According to r2SCAN meta-GGA, cubic La-Y-Cu-Zn compound LaYCuZn [#216] has a volume-normalised absorption cross-section of a small spherical particle in water over 400–700 nm of 20 μm²/μm³ and a volume-normalised absorption cross-section of a small spherical particle in water over 700–1350 nm of 6.7 μm²/μm³.
At the r2SCAN meta-GGA level, orthorhombic Cu2GeSe3 [Imm2] shows a volume-normalised absorption cross-section of a small spherical particle in water over 400–700 nm of 10 μm²/μm³ and a volume-normalised absorption cross-section of a small spherical particle in water over 700–1350 nm of 6.1 μm²/μm³.
According to r2SCAN meta-GGA, Cu2PtGa [F-43m] has a volume-normalised absorption cross-section of a small spherical particle in water over 400–700 nm of 34 μm²/μm³ and a volume-normalised absorption cross-section of a small spherical particle in water over 700–1350 nm of 1.4 μm²/μm³.
At the r2SCAN meta-GGA level, YMg11Pd [C2/m] shows a volume-normalised absorption cross-section of a small spherical particle in water over 400–700 nm of 13 μm²/μm³ and a volume-normalised absorption cross-section of a small spherical particle in water over 700–1350 nm of 3.7 μm²/μm³.
At the r2SCAN meta-GGA level, cubic Ni-Au-Bi compound NiAuBi [#216] shows a volume-normalised absorption cross-section of a small spherical particle in water over 400–700 nm of 15 μm²/μm³ and a volume-normalised absorption cross-section of a small spherical particle in water over 700–1350 nm of 5.0 μm²/μm³.
At the r2SCAN meta-GGA level, monoclinic Sc6CN2 [#12] shows a volume-normalised absorption cross-section of a small spherical particle in water over 400–700 nm of 23 μm²/μm³ and a volume-normalised absorption cross-section of a small spherical particle in water over 700–1350 nm of 8.3 μm²/μm³.
At the r2SCAN meta-GGA level, NbSn [P213] shows a volume-normalised absorption cross-section of a small spherical particle in water over 400–700 nm of 12 μm²/μm³ and a volume-normalised absorption cross-section of a small spherical particle in water over 700–1350 nm of 5.1 μm²/μm³.
At the r2SCAN meta-GGA level, Y3Pt7Cu2 [R-3m] shows a volume-normalised absorption cross-section of a small spherical particle in water over 400–700 nm of 14 μm²/μm³ and a volume-normalised absorption cross-section of a small spherical particle in water over 700–1350 nm of 4.1 μm²/μm³.
According to r²SCAN+rVV10, monoclinic Ag5GaTe6 (silver gallium telluride) [#12] has a volume-normalised absorption cross-section of a small spherical particle in water over 400–700 nm of 25 μm²/μm³ and a volume-normalised absorption cross-section of a small spherical particle in water over 700–1350 nm of 6.8 μm²/μm³.
According to r2SCAN meta-GGA, tetragonal Na-Ir-In compound NaIrIn5 [#123] has a volume-normalised absorption cross-section of a small spherical particle in water over 400–700 nm of 13 μm²/μm³ and a volume-normalised absorption cross-section of a small spherical particle in water over 700–1350 nm of 3.9 μm²/μm³.
According to r2SCAN meta-GGA, tetragonal Sr-Mg-Zn compound Sr2MgZn7 [#115] has a volume-normalised absorption cross-section of a small spherical particle in water over 400–700 nm of 26 μm²/μm³ and a volume-normalised absorption cross-section of a small spherical particle in water over 700–1350 nm of 3.7 μm²/μm³.
At the r²SCAN+rVV10 level, rhombohedral W3Te4 (tungsten telluride) [#148] shows a volume-normalised absorption cross-section of a small spherical particle in water over 400–700 nm of 8.3 μm²/μm³ and a volume-normalised absorption cross-section of a small spherical particle in water over 700–1350 nm of 5.8 μm²/μm³.